When Cu$_2$Zn in #164 is calculated with rev-vdW-DF2, the formation energy is -0.03 eV/atom.